DFT results

1. Hf4Zr3N7 [R-3m, no. 166], +1.5% shear strain between [0001] and [1-100]: DFT-r2SCAN D(E) averaged from about 0.4 eV below to about 0.4 eV above E_F 0.299 states/eV per atom, energy difference ΔE with respect to the unstrained lattice 1.650 meV atom⁻¹, τ 2.990 GPa
2. SnSi3 [P3m1]: DFT-PBEsol D(E) averaged from about 0.4 eV below to about 0.4 eV above E_F 0.174 states/eV per atom